Formula, Symmetry, System, Method, Remark, Result
Bi₃La₄Te, P2/c, -0.5% (100) biaxial strain, MACE-MPA-0 (machine-learned potential), -, strain-induced change in total energy 0.395 meV atom⁻¹; direction-averaged in-plane stress σip (positive for tension) -0.351 GPa
C₆H₆BrN, P2₁/m, -, r2SCAN+D3(BJ), doubtful, electron effective mass 4.23 m₀